Computed values

Compound	Space group	Functional	Remark	Result
GaSb2O4Br	P4/mmm	HSE06	-	average volume per atom 14.8 Å³ per atom
MgHg₂Te₃	P3m1	r2SCAN	doubtful: the gap is so narrow that the bands may be inverted	directionally averaged hole effective mass (harmonic mean) 0.068 m_0